Calculated properties

According to BEEF-vdW on rev-vdW-DF2 geometries, an ordered monolayer of the carboxylic acid C13H26O2 (R-COOH → RCOO* + ½ H2, R = dodecyl) on bare Cu(111) (4.55 molecules per nm², 1 per cell) (remark: not checked against measurements) has an energy change per molecule on reaction of the gas with the uncoated surface (negative if energy is released) of -1.22 eV and a φ (uncoated substrate) of 4.98 eV.